Calculated properties

Calculations on a K-on-Ba substitution in double perovskite Ba2InSbO6 with the study of a defect (r2SCAN, against HSE06's band edges, with one trapped carrier's self-interaction removed) yield a mid-gap defect formation energy in the most favourable chemical-potential limit of 0.91 eV.
Calculations on a P-on-S substitution in Li1 Rb1 S2 Zn1 [I-4m2, No. 119] with the study of a defect (r2SCAN+rVV10, against HSE06's band edges) yield a mid-gap defect formation energy in the most favourable chemical-potential limit of 1.02 eV.
With the study of a defect (r2SCAN, against HSE06's band edges), we obtain for a P-on-S substitution in Cu4 S4 Ti1 [R3m, No. 160] a mid-gap defect formation energy in the most favourable chemical-potential limit of 1.01 eV.
Calculations on H at an interstitial site in Cu3 Li1 Se2 Si1 Te2 [Pnma, No. 62] with the study of a defect (r2SCAN, against HSE06's band edges) yield a mid-gap defect formation energy in the most favourable chemical-potential limit of 1.18 eV.
With the study of a defect (r2SCAN+rVV10, against HSE06's band edges, with one trapped carrier's self-interaction removed), we obtain for a P-on-S substitution in Li3 Rb3 S5 Te1 Zn3 [Imm2, No. 44] a mid-gap defect formation energy in the most favourable chemical-potential limit of 0.56 eV.
Calculations on Li on Be's site in CdBe2S3 [Cmc21] with the study of a defect (r2SCAN, against HSE06's band edges, with one trapped carrier's self-interaction removed) yield a mid-gap defect formation energy in the most favourable chemical-potential limit of -0.13 eV.
Calculations on interstitial H in W3MoSe8 [P-6m2] with the study of a defect (r2SCAN+rVV10, against HSE06's band edges) yield a mid-gap defect formation energy in the most favourable chemical-potential limit of 1.66 eV.
Calculations on H at an interstitial site in γ-indium(II) selenide with the study of a defect (r2SCAN+rVV10, against HSE06's band edges) yield a mid-gap defect formation energy in the most favourable chemical-potential limit of 1.79 eV.